r²SCAN+rVV10 predicts that a vacuum-separated HfO2 (001) slab containing 6 cation layers and constructed from the monoclinic structure (space group P21/c) (2×1 cell, bare, doped with 1 Al for Hf and 1 F for O per 53 Å² cell, dopants in the middle layers) (remark: not checked against measurements) has a shortest distance from Al to F of 2.34 Å and a mean change in the bond vectors far from the dopants of 0.02 Å. r²SCAN+rVV10 gives a slab model of the orthorhombic Pca21 ZrO2 (100) surface (free-standing, 6 cation layers) (polar axis c, 1×2 cell, bare, doped with 1 Al for Zr and 1 F for O per 51 Å² cell, dopants in the middle layers) (remark: not checked against measurements; the doped film is only metastable) a shortest distance from Al to F of 1.92 Å and a mean change in the bond vectors far from the dopants of 0.04 Å.